Simulation summary

Calculations on the (P_Si–V_Si) defect complex in zinc-blende Si0.5Ge0.5 [F-43m, cubic] (ordered-alloy cell, N↑ − N↓ equivalent to 1 μB with defect charge -2 and 0 μB with defect charge -3) with HISS (remark: the same atoms are lower as another defect; such values missed their lab check) yield a reorganization energy in charge state -2, from the optimized geometry of charge state -3 of 0.15 eV, a Huang-Rhys parameter for charge state -2, from the relaxed geometry of charge state -3 of 10, an effective vibrational quantum ħΩ at charge -2 along the generalized coordinate Q between charge states -2 and -3 of 14 meV, a reorganization energy in charge state -3, from the optimized geometry of charge state -2 of 0.15 eV, a Huang-Rhys parameter for charge state -3, from the relaxed geometry of charge state -2 of 11 and an effective vibrational quantum ħΩ at charge -3 along the generalized coordinate Q between charge states -2 and -3 of 14 meV.

With r2SCAN+rVV10//rev-vdW-DF2, we obtain for SiH2I2 adsorbed on Si-terminated C54-TiSi2(111) precovered with 15.4 F per nm² (1.36 nm² cell) (remark: the same calculation in rev-vdW-DF2 missed its lab check on clean surfaces; the surface itself rearranges; the layer rearranges into a lower form than its reference; the layer has a lower arrangement that the search missed; may include a further rebuilding of the surface) a binding energy to the surface (negative if bound) of -0.46 eV.

With HSE06-D3(BJ)//r2SCAN+rVV10, we obtain for the reaction O-H* + InMe2(OiPr) → O-InMe(OiPr)* + CH4 (first ligand exchange) on bixbyite-structure In2O3(111) surface hydroxylated with 3.4 bridge-bonded OH per nm² (periodic surface cell, 1.78 nm²) (remark: not checked against measurements) a ΔE_ads before reaction (negative if bound) of -2.81 eV, an E(separated products) − E(separated reactants) of -2.38 eV, a ΔE_rxn from the separated reactants to the adsorbed products, prior to desorption of -2.61 eV and a desorption energy of the gas-phase product of 0.23 eV.

Calculations on the (Al_Y–F_O) defect complex in cubic Y2O3 [Ia-3, cubic] (lowest-energy structure taken separately for each charge) with r2SCAN (remark: the supercell may bias an open shell's anisotropy; not checked against measurements) yield a lower bound over defect orientations of the formation energy change per unit tensile biaxial strain in the (001) plane, defect charge 0 of 83 meV/%, a maximum dE_f/dε over defect orientations for biaxial tensile strain in the (001) plane, charge state 0 of 106 meV/%, a lowest slope of formation energy vs. tensile strain among defect orientations, uniaxial stress along [110], charge 0 of 12 meV/% and a maximum ∂E_form/∂ε over orientations, uniaxial tension along [110] with lateral relaxation, charge state 0 of 63 meV/%.

Calculations on cleavage fracture on (111) planes in TiO2 [P4_2/mnm, tetragonal] (rutile-type, corrugated cut interlocking by 0.24 Å, O-terminated on both sides) with r2SCAN (remark: may depend on the slab's thickness; this cut was chosen for its relaxed work, and a flat one may break fewer bonds) yield a decohesion energy for complete rigid separation of 6.247 J/m².

With rev-vdW-DF2, we obtain for the decomposition of surface-bound CH3CH(CH3)OH to surface-bound CH3CH(CH3)O and H on Ir(111) with 7.8 coadsorbed Cl atoms per nm² (cell cross-section 1.03 nm^2) (remark: this method missed its lab check on clean surfaces' barriers; the barrier may be too high, as the path starts above the reactants' lowest state; the search may have missed a lower arrangement of the layer) a transition-state energy referenced to the vapor-phase reactant of 0.80 eV and a transition-state energy relative to that on the clean surface, both referenced to the gas phase of 0.95 eV.

Calculations on a lone Zr ad-atom on Ag(100) with transition-state theory on r2SCAN+rVV10 (remark: this method missed its lab check on barriers) yield a single-path hopping rate in the most favourable direction at 25 °C of 140 s⁻¹, a single-path hopping rate in the most favourable direction at 100 °C of 17000 s⁻¹, a single-path hopping rate in the most favourable direction at 250 °C of 4e+06 s⁻¹ and a single-path hopping rate in the most favourable direction at 400 °C of 8.3e+07 s⁻¹.

With LAK on r2SCAN geometries, we obtain for a Zn atom (bonded to 4 O; 3.43 Å from the defect) at an O vacancy (charge 0; the missing O was bonded to 1 In and 2 Zn; nearest metals Zn at 1.6 Å, Zn at 1.6 Å, In at 1.9 Å, Zn at 3.3 Å and Zn at 3.4 Å) in amorphous In-Zn-O with In:Zn = 1:2 (remark: such values missed their lab check; a learned potential made the glass) a ⁶⁷Zn NQCC (C_Q) of -16.7 MHz.

Calculations on the (Au_Si–Cr_i) defect complex in Si (charge -1, spin 2, about Cs symmetry, nucleus: Si with 4 Si at 2.32 to 2.42 Å and 1 Cr at 2.51 Å, 2.51 Å from the atom with the most spin) with r2SCAN on HSE06 geometries (remark: sensitive to the k-mesh) yield a net unpaired spin inside the atomic Voronoi polyhedron of 0.087 electrons.

With HSE06 on r2SCAN geometries, we obtain for the recoil ejection of HfS from the surface of reconstructed clean m-HfO2(001) surface, subsequently with S substituted for O at 2.8 nm⁻² (HfS (bridging ligands included) kicked normal to and out of the surface, 4 Hf-O, 1 Hf-S and 1 S-Hf bonds to the surface, Hf lying 1.16 Å below the top atom, 1.06 nm² lateral cell, 0 K) (remark: not checked against measurements) an unrelaxed removal energy of neutral HfS (all atoms fixed) of 19.53 eV.

With optB88-vdW//rev-vdW-DF2, we obtain for the reaction SiH4* → SiH3* + H* on Si-terminated PtSi(011) (axes b < a < c) precovered with 3.8 CH2CHCH2 per nm² (cell cross-section 1.58 nm^2) (remark: the same calculation in rev-vdW-DF2 missed its lab check on clean surfaces' barriers; the barrier may be too low, as DFT didn't follow the whole path) a barrier height from the adsorbed reactant to the transition state of 0.70 eV, an Ea,rev (from separately adsorbed products) of 1.42 eV and a transition-state energy referenced to the vapor-phase reactant of 0.34 eV.

Calculations on the Cr_Ti defect in tetragonal SrTiO3 [I4/mcm, tetragonal] (charge -1, spin 3/2, about C1 symmetry, nucleus: Cr with 6 O at 1.97 to 1.99 Å, part of the defect and with the most spin) with r2SCAN on HSE06 geometries (remark: not checked against measurements; some of the distortion may be the host's own; its structure isn't quite that of the measured centre) yield a CQ(⁵³Cr) of 0.66 MHz.

Calculations on nitrogen interstitial at the Si-core 90-degree Shockley partial in SiC [F-43m, cubic] (Burgers vector 1/6⟨112⟩, line along ⟨110⟩, glide plane (111), core structure: glide set, with the double-period reconstruction, one defect per 12.3 Å of line) with r2SCAN (remark: this method missed its lab check in Si; the core shifts or is rebuilt, so it depends on the defects' spacing) yield a segregation energy to the dislocation with EF at VBM + 0.52 eV, sign chosen so that positive means attraction of 4.08 eV and a segregation energy to the dislocation with EF at VBM + 1.72 eV, sign chosen so that positive means attraction of 3.35 eV.

Calculations on gaseous WF5(SMe) (name: pentafluoro(methanethiolato)tungsten) with binary-encounter-Bethe (BEB) theory on G0W0 levels//ωB97X-D3(BJ) (remark: not checked against measurements) yield a total ionisation cross section σ_ion for 12 eV electrons of 0.220 Å², a total ionisation cross section σ_ion for 15 eV electrons of 0.942 Å², a total ionisation cross section σ_ion for 20 eV electrons of 3.68 Å², a total ionisation cross section σ_ion for 30 eV electrons of 8.80 Å², a total ionisation cross section σ_ion for 50 eV electrons of 13.8 Å² and a total ionisation cross section σ_ion for 70 eV electrons of 15.6 Å².

Calculations on the reaction Mo(CH2CHCH2)Cp(CO)2* → MoCp(CO)2* + CH2CHCH2* on Mo(321) precovered with 6.6 CO per nm² (cell cross-section 1.67 nm^2) with harmonic transition-state theory on r2SCAN+rVV10//rev-vdW-DF2 (remark: the same calculation in rev-vdW-DF2 missed its lab check on clean surfaces' barriers; an adsorbate's ring lies on the surface, and has nearly left its metal; the barrier may be far too high, as the path may not begin at the reactant's lowest pose; the saddle is mainly another motion than the bond's breaking; may be too fast, as any rise to the separated fragments isn't counted) yield a log10 kf(200 °C) in s⁻¹ of 7.1, a log10 kf(300 °C) in s⁻¹ of 8.2 and a log10 kf(400 °C) in s⁻¹ of 9.0.

Calculations on the (Be_In–Mg_In) defect complex in InP (charge 0, Cs symmetry, atom: the defect's Be, with 4 P as neighbours) with r2SCAN (remark: the defect has a further local mode, which wasn't calculated; further local modes may be missing) yield a largest wavenumber from the one-atom partial Hessian (rest of the lattice frozen) of 523 cm^-1, an Einstein-oscillator wavenumber ν̃_E for one atom vibrating along its second-stiffest axis in an otherwise rigid lattice of 497 cm^-1 and a single-atom vibrational frequency in the softest direction with all other atoms frozen of 313 cm^-1.